First-principles data

- amorphous oxide with a metal composition of In:Ga:Zn = 10:1:1, In atom (with a share of the trapped electrons; neighbours O at 2.09, 2.10 and 2.17 Å; nearest metal In at 3.01 Å; 1.44 Å from the defect) at an O vacancy (charge 0; the missing O was bonded to 3 In; nearest metals In at 1.4 Å, In at 2.1 Å, In at 2.2 Å, In at 3.2 Å and In at 3.6 Å): LAK on r2SCAN geometries (remark: such values missed their lab check, which had only other elements; a learned potential made the glass) ¹¹⁵In quadrupole coupling C_Q (eQV_zz/h) -230 MHz, η<sub>Q</sub> 0.17
- amorphous InGaZnO4, In atom (bonded to 5 O; to 6 O without the defect; 2.90 Å from the defect) at interstitial H (charge +1; as a hydroxyl; nearest metals Zn at 2.4 Å, In at 2.7 Å, In at 2.9 Å, Zn at 2.9 Å and In at 2.9 Å): r2SCAN meta-GGA (remark: such values missed their lab check, which had only other elements; a learned potential made the glass; includes a lasting rearrangement of the glass) ¹¹⁵In quadrupole coupling C_Q (eQV_zz/h) 248 MHz, η<sub>Q</sub> 0.74
- amorphous In-Ga-Zn oxide (In:Ga:Zn = 3:1:1), In atom (bonded to 5 O and 1 H; to 5 O without the defect; 2.17 Å from the defect) at interstitial H (charge -1; as H on metal; nearest metals In at 1.8 Å, In at 2.2 Å, Ga at 2.9 Å, In at 3.0 Å and Zn at 3.7 Å): LAK on r2SCAN geometries (remark: such values missed their lab check, which had only other elements; a learned potential made the glass; usually not the lowest form at this charge; includes a lasting rearrangement of the glass; the sign means little, as η is near 1) ¹¹⁵In quadrupole coupling C_Q (eQV_zz/h) -292 MHz
- amorphous In-Zn oxide (In:Zn = 1:3), In atom (bonded to 6 O at 2.12 to 2.30 Å) (the lower in coupling of 2 such), defect-free, quenched sample 3: HSE06 on r2SCAN geometries (remark: such values missed their lab check, which had only other elements; a learned potential made the glass) ¹¹⁵In quadrupole coupling C_Q (eQV_zz/h) -76 MHz
- amorphous In-Zn oxide (In:Zn = 5:1), In atom (bonded to 5 O; to 6 O without the defect; 2.50 Å from the defect) at an O vacancy holding one H (charge +1; as H on metal; the missing O was bonded to 4 In; nearest metals In at 2.2 Å, In at 2.3 Å, In at 2.5 Å, In at 2.7 Å and Zn at 2.9 Å): HSE06 on r2SCAN geometries (remark: such values missed their lab check, which had only other elements; a learned potential made the glass; the sign means little, as η is near 1) ¹¹⁵In quadrupole coupling C_Q (eQV_zz/h) -249 MHz
- amorphous InZnO_x (In/Zn = 1/1), In atom (bonded to 6 O; 3.76 Å from the defect) at an O vacancy holding two H (charge 0; as two H on metals; the missing O was bonded to 2 In and 1 Zn; nearest metals Zn at 1.9 Å, In at 2.0 Å, In at 2.1 Å, In at 3.1 Å and In at 3.4 Å): HSE06 on r2SCAN geometries (remark: such values missed their lab check, which had only other elements; a learned potential made the glass; includes a lasting rearrangement of the glass) ¹¹⁵In quadrupole coupling C_Q (eQV_zz/h) 160 MHz
- amorphous oxide with a metal composition of In:Ga:Zn = 1:1:2, In atom (bonded to 6 O; 2.35 Å from the defect) at an O vacancy holding one H (charge +1; as H on metal; the missing O was bonded to 3 In and 1 Zn; nearest metals Zn at 1.9 Å, In at 2.2 Å, In at 2.3 Å, In at 2.7 Å and Zn at 3.6 Å): HSE06 on r2SCAN geometries (remark: such values missed their lab check, which had only other elements; a learned potential made the glass; includes a lasting rearrangement of the glass) ¹¹⁵In quadrupole coupling C_Q (eQV_zz/h) -195 MHz
- amorphous InGaO_x (In/Ga = 2/1), In atom (bonded to 4 O and 1 H; to 6 O without the defect; 2.01 Å from the defect) at an O vacancy holding one H (charge +1; as H on metal; the missing O was bonded to 1 In and 2 Ga; nearest metals Ga at 2.1 Å, Ga at 2.5 Å, In at 3.1 Å, Ga at 3.2 Å and Ga at 3.6 Å): HSE06 on r2SCAN geometries (remark: such values missed their lab check, which had only other elements; a learned potential made the glass; the sign means little, as η is near 1) ¹¹⁵In quadrupole coupling C_Q (eQV_zz/h) 284 MHz
- amorphous InGaO_x (In/Ga = 1/1), In atom (bonded to 4 O; to 5 O without the defect; 2.72 Å from the defect) at an O vacancy (charge +2; the missing O was bonded to 2 In and 1 Ga; nearest metals In at 2.1 Å, In at 2.7 Å, Ga at 3.0 Å, Ga at 3.1 Å and Ga at 3.2 Å): HSE06 on r2SCAN geometries (remark: such values missed their lab check, which had only other elements; a learned potential made the glass; includes a lasting rearrangement of the glass; the sign means little, as η is near 1) ¹¹⁵In quadrupole coupling C_Q (eQV_zz/h) -256 MHz
- amorphous In-Ga-Zn oxide (In:Ga:Zn = 2:1:1), In atom (bonded to 6 O; 2.66 Å from the defect) at an O vacancy holding two H (charge +2; as one H on metal and a hydroxyl; the missing O was bonded to 3 In; nearest metals In at 1.9 Å, In at 2.1 Å, In at 2.3 Å, In at 3.1 Å and Ga at 3.3 Å): r2SCAN meta-GGA (remark: such values missed their lab check, which had only other elements; a learned potential made the glass) ¹¹⁵In quadrupole coupling C_Q (eQV_zz/h) 271 MHz, η<sub>Q</sub> 0.21
- amorphous oxide with a metal composition of In:Ga:Zn = 2:1:2, In atom (bonded to 6 O; 3.94 Å from the defect) at interstitial H (charge -1; as H on metal; nearest metals In at 1.9 Å, In at 2.0 Å, Zn at 3.1 Å, Zn at 3.2 Å and In at 3.3 Å): HSE06 on r2SCAN geometries (remark: such values missed their lab check, which had only other elements; a learned potential made the glass; the structure isn't a minimum in HSE06; usually not the lowest form at this charge) ¹¹⁵In quadrupole coupling C_Q (eQV_zz/h) -224 MHz
- amorphous oxide with a metal composition of In:Ga:Zn = 2:1:3, In atom (with a share of the trapped electrons; neighbours O at 2.11, 2.13 and 2.17 Å; nearest metal Zn at 2.63 Å; 1.23 Å from the defect) at an O vacancy (charge 0; the missing O was bonded to 1 In and 2 Zn; nearest metals In at 1.2 Å, Zn at 2.3 Å, Zn at 2.4 Å, In at 3.0 Å and Zn at 3.1 Å): r2SCAN meta-GGA (remark: such values missed their lab check, which had only other elements; a learned potential made the glass; includes a lasting rearrangement of the glass; the sign means little, as η is near 1) ¹¹⁵In quadrupole coupling C_Q (eQV_zz/h) -173 MHz, η<sub>Q</sub> 0.96
- amorphous oxide with a metal composition of In:Ga:Zn = 2:3:1, In atom (bonded to 6 O; to 5 O without the defect; 2.89 Å from the defect) at interstitial H (charge -1; as a hydroxyl; nearest metals Ga at 2.5 Å, Ga at 2.6 Å, Ga at 2.6 Å, In at 2.9 Å and In at 2.9 Å): HSE06 on r2SCAN geometries (remark: such values missed their lab check, which had only other elements; a learned potential made the glass; it may ionize in a larger cell; metals trap two of the electrons, and in HSE06 such forms are almost never as stable as charge +1) ¹¹⁵In quadrupole coupling C_Q (eQV_zz/h) 129 MHz
- amorphous InGaO_x (In/Ga = 3/1), In atom (bonded to 5 O at 2.06 to 2.21 Å), defect-free, quenched sample 1: r2SCAN meta-GGA (remark: such values missed their lab check, which had only other elements; a learned potential made the glass) ¹¹⁵In quadrupole coupling C_Q (eQV_zz/h) -224 MHz, η<sub>Q</sub> 0.89
- amorphous In-Ga-Zn oxide (In:Ga:Zn = 3:1:2), In atom (bonded to 5 O; to 6 O without the defect; 2.40 Å from the defect) at an O vacancy holding one H (charge +1; as H on metal; the missing O was bonded to 2 In and 1 Ga; nearest metals Ga at 1.8 Å, In at 2.2 Å, In at 2.4 Å, Ga at 3.4 Å and Zn at 3.5 Å): HSE06 on r2SCAN geometries (remark: such values missed their lab check, which had only other elements; a learned potential made the glass) ¹¹⁵In quadrupole coupling C_Q (eQV_zz/h) -189 MHz
- amorphous oxide with a metal composition of In:Ga:Zn = 4:2:3, In atom (bonded to 6 O; 3.25 Å from the defect) at interstitial H (charge +1; as a hydroxyl; nearest metals In at 2.6 Å, In at 2.7 Å, Zn at 2.9 Å, In at 3.2 Å and In at 3.3 Å): r2SCAN meta-GGA (remark: such values missed their lab check, which had only other elements; a learned potential made the glass) ¹¹⁵In quadrupole coupling C_Q (eQV_zz/h) -98 MHz, η<sub>Q</sub> 0.21
- amorphous oxide with a metal composition of In:Ga:Zn = 5:1:6, In atom (bonded to 6 O at 2.19 to 2.42 Å), defect-free, quenched sample 3: r2SCAN meta-GGA (remark: such values missed their lab check, which had only other elements; a learned potential made the glass) ¹¹⁵In quadrupole coupling C_Q (eQV_zz/h) 108 MHz, η<sub>Q</sub> 0.84
- amorphous In-Ga-Zn oxide (In:Ga:Zn = 4:1:1), In atom (bonded to 5 O; to 6 O without the defect; 2.61 Å from the defect) at interstitial H (charge +1; as a hydroxyl; nearest metals Zn at 2.3 Å, In at 2.6 Å, Ga at 2.7 Å, In at 2.7 Å and In at 2.9 Å): HSE06 on r2SCAN geometries (remark: such values missed their lab check, which had only other elements; a learned potential made the glass; includes a lasting rearrangement of the glass) ¹¹⁵In quadrupole coupling C_Q (eQV_zz/h) 213 MHz
- amorphous InZnO_x (In/Zn = 2/1), In atom (bonded to 5 O; to 6 O without the defect; 2.85 Å from the defect) at an O vacancy (charge +2; the missing O was bonded to 3 In and 1 Zn; nearest metals Zn at 1.9 Å, In at 2.1 Å, In at 2.4 Å, In at 2.9 Å and In at 3.3 Å): LAK on r2SCAN geometries (remark: such values missed their lab check, which had only other elements; a learned potential made the glass; includes a lasting rearrangement of the glass) ¹¹⁵In quadrupole coupling C_Q (eQV_zz/h) 186 MHz
- amorphous In-Ga-Zn oxide (In:Ga:Zn = 2:2:1), In atom (bonded to 6 O at 2.07 to 2.31 Å), defect-free, quenched sample 2: HSE06 on r2SCAN geometries (remark: such values missed their lab check, which had only other elements; a learned potential made the glass) ¹¹⁵In quadrupole coupling C_Q (eQV_zz/h) 160 MHz
- amorphous In-Ga-Zn oxide (In:Ga:Zn = 1:3:6), In atom (bonded to 6 O at 2.07 to 2.30 Å), defect-free, quenched sample 2: HSE06 on r2SCAN geometries (remark: such values missed their lab check, which had only other elements; a learned potential made the glass) ¹¹⁵In quadrupole coupling C_Q (eQV_zz/h) 269 MHz
- amorphous InZnO_x (In/Zn = 1/5), In atom (bonded to 6 O at 2.12 to 2.27 Å), defect-free, quenched sample 2: HSE06 on r2SCAN geometries (remark: such values missed their lab check, which had only other elements; a learned potential made the glass) ¹¹⁵In quadrupole coupling C_Q (eQV_zz/h) 94 MHz
- amorphous form of In<sub>2</sub>O<sub>3</sub>, In atom (bonded to 6 O at 2.09 to 2.53 Å), defect-free, quenched sample 1: HSE06 on r2SCAN geometries (remark: such values missed their lab check, which had only other elements; a learned potential made the glass) ¹¹⁵In quadrupole coupling C_Q (eQV_zz/h) -285 MHz